{"compound": "ZrPt8", "space_group": "I4/mmm, no. 139", "method": "N12", "electronic DOS in a window of about ±0.4 eV centered on the Fermi energy [states/eV per atom]": 0.871}
{"compound": "Pt2NiCu2Al7", "space_group": "Cm, no. 8", "system": "Au substitutional on Cu (next to 8 Al), dopant: Au, 12.5%", "method": "r2SCAN", "electronic DOS in a window of about ±0.4 eV centered on the Fermi energy [states/eV per atom]": 0.390}
{"compound": "Ti2HfCN2", "space_group": "P-3m1, no. 164", "system": "Zr substitutional on Hf, dopant: Zr, 25%", "method": "PBEsol", "electronic DOS in a window of about ±0.4 eV centered on the Fermi energy [states/eV per atom]": 0.328}
{"compound": "D019 TiAl3", "method": "MGGAC", "electronic DOS in a window of about ±0.4 eV centered on the Fermi energy [states/eV per atom]": 0.480}
{"compound": "Zr2Ta3WC6", "space_group": "P-3m1, no. 164", "system": "neutral W antisite on the Zr site, 36-atom supercell", "method": "PBEsol", "electronic DOS in a window of about ±0.4 eV centered on the Fermi energy [states/eV per atom]": 0.320}
{"compound": "Y3Fe4Si4", "space_group": "I-43m, no. 217", "system": "neutral vacant Y site, 33-atom supercell", "method": "MS-PBEl", "electronic DOS in a window of about ±0.4 eV centered on the Fermi energy [states/eV per atom]": 0.827}
{"compound": "Li7Mn5O12", "space_group": "P2/m, no. 10", "system": "Cr substitutional on Mn (site 1 of 3), 1 out of 10", "method": "PBEsol", "electronic DOS in a window of about ±0.4 eV centered on the Fermi energy [states/eV per atom]": 0.277, "spin polarization near the Fermi level [%]": -93.99, "total spin moment per cell [μB]": 25, "largest local magnetic moment (spin contribution) [μB]": 2.369}
{"compound": "MgScAu2", "space_group": "Fm-3m, no. 225", "system": "neutral Mg antisite on the Au site, 64-atom supercell", "method": "WC", "electronic DOS in a window of about ±0.4 eV centered on the Fermi energy [states/eV per atom]": 0.535}
{"compound": "Sc3GaO", "space_group": "P63/mmc, no. 194", "system": "neutral vacant Sc site, 30-atom supercell", "method": "HSE06", "electronic DOS in a window of about ±0.4 eV centered on the Fermi energy [states/eV per atom]": 0.583}
{"compound": "TaNb2WS8", "space_group": "R3m", "system": "neutral S vacancy (site 6 of 8), 36-atom cell", "method": "vdW-DF-cx", "electronic DOS in a window of about ±0.4 eV centered on the Fermi energy [states/eV per atom]": 0.496}
{"compound": "MnCoZn2", "space_group": "P4mm", "method": "PBEsol", "remark": "doubtful: it relaxed to a cell whose proportions differ from the given one's by over 8%", "electronic DOS in a window of about ±0.4 eV centered on the Fermi energy [states/eV per atom]": 0.575, "largest local magnetic moment (spin contribution) [μB]": 1.948}
{"compound": "Ti2RuAl3", "space_group": "P63/mmc, no. 194", "system": "neutral vacant Al site, 36-atom supercell", "method": "HSE06", "electronic DOS in a window of about ±0.4 eV centered on the Fermi energy [states/eV per atom]": 0.536}
{"compound": "CaCr2B6", "space_group": "Immm, no. 71", "method": "WC", "electronic DOS in a window of about ±0.4 eV centered on the Fermi energy [states/eV per atom]": 0.430}
{"compound": "Ti2Ag", "space_group": "I4/mmm, no. 139", "system": "Zn substitutional on Ti, 1 out of 18", "method": "BEEF-vdW", "electronic DOS in a window of about ±0.4 eV centered on the Fermi energy [states/eV per atom]": 0.793}
{"compound": "LaSi", "space_group": "Cmcm", "method": "r2SCAN+D3(BJ)", "electronic DOS in a window of about ±0.4 eV centered on the Fermi energy [states/eV per atom]": 0.637}
{"compound": "Ti4CuGaN2", "space_group": "P-6m2, no. 187", "system": "neutral vacant Ti site (site 1 of 2), 32-atom supercell", "method": "PBEsol", "electronic DOS in a window of about ±0.4 eV centered on the Fermi energy [states/eV per atom]": 0.597}
{"compound": "NiAs-type AlAs", "space_group": "P63/mmc", "system": "Pb substituting for Al, 1 in 18", "method": "PBEsol", "electronic DOS in a window of about ±0.4 eV centered on the Fermi energy [states/eV per atom]": 0.255}
{"compound": "Ta2GaC MAX phase", "space_group": "P63/mmc, no. 194", "system": "Hg substitutional on Ga, 1 out of 8", "method": "HSE06", "electronic DOS in a window of about ±0.4 eV centered on the Fermi energy [states/eV per atom]": 0.298}
{"compound": "Ca2Rh3Zn", "space_group": "R-3m, no. 166", "system": "neutral vacant Rh site, 24-atom supercell", "method": "r2SCAN+SOC", "electronic DOS in a window of about ±0.4 eV centered on the Fermi energy [states/eV per atom]": 0.696}
{"compound": "Zr6VSb2", "space_group": "P31m, no. 157", "system": "Si substitutional on Sb, 1 out of 6", "method": "r2SCAN+rVV10", "electronic DOS in a window of about ±0.4 eV centered on the Fermi energy [states/eV per atom]": 0.807}
{"compound": "Au5BiS4", "space_group": "P-1, no. 2", "method": "PBEsol", "electronic DOS in a window of about ±0.4 eV centered on the Fermi energy [states/eV per atom]": 0.114}
{"compound": "Sn2AsTe", "space_group": "R-3m, no. 166", "method": "BLYP", "electronic DOS in a window of about ±0.4 eV centered on the Fermi energy [states/eV per atom]": 0.470}
{"compound": "Au2Ag", "space_group": "Pnma", "system": "neutral Au vacancy (site 2 of 2), 24-atom cell", "method": "r2SCAN", "electronic DOS in a window of about ±0.4 eV centered on the Fermi energy [states/eV per atom]": 0.253}
{"compound": "HfSnS2Te2", "space_group": "P3m1", "system": "Bi substituting for Te (site 4 of 4), 1 in 12", "method": "LDA", "electronic DOS in a window of about ±0.4 eV centered on the Fermi energy [states/eV per atom]": 0.362}
{"compound": "Ta2Pt9Al", "space_group": "P4/mmm, no. 123", "method": "BLYP", "electronic DOS in a window of about ±0.4 eV centered on the Fermi energy [states/eV per atom]": 0.670}
{"compound": "Hf2ZrCrN4", "space_group": "Pmmm, no. 47", "method": "LDA", "electronic DOS in a window of about ±0.4 eV centered on the Fermi energy [states/eV per atom]": 0.405, "spin polarization near the Fermi level [%]": 7.22, "largest local magnetic moment (spin contribution) [μB]": 2.219}
{"compound": "Sc8Ge3BiTe4", "space_group": "R-3m, no. 166", "system": "Si substitutional on Ge, 1 out of 6", "method": "LDA", "electronic DOS in a window of about ±0.4 eV centered on the Fermi energy [states/eV per atom]": 0.290}
{"compound": "C15 TiCr2", "system": "Co substitutional on Cr, dopant: Co, 25%", "method": "HSE06", "electronic DOS in a window of about ±0.4 eV centered on the Fermi energy [states/eV per atom]": 0.696}
{"compound": "Ta2V3W", "space_group": "R-3m, no. 166", "method": "vdW-DF2", "electronic DOS in a window of about ±0.4 eV centered on the Fermi energy [states/eV per atom]": 0.781}
{"compound": "La2Pt3NiSi4", "space_group": "P-4m2, no. 115", "system": "neutral Pt antisite on the La site, 30-atom supercell", "method": "BEEF-vdW", "electronic DOS in a window of about ±0.4 eV centered on the Fermi energy [states/eV per atom]": 0.506}
{"compound": "Ag2Se2S", "space_group": "C2/m, no. 12", "method": "r2SCAN", "electronic DOS in a window of about ±0.4 eV centered on the Fermi energy [states/eV per atom]": 0.386}
{"compound": "TaNi", "space_group": "P4/mmm, no. 123", "system": "neutral Ta antisite on the Ni site, 32-atom supercell", "method": "HSEsol", "electronic DOS in a window of about ±0.4 eV centered on the Fermi energy [states/eV per atom]": 0.729}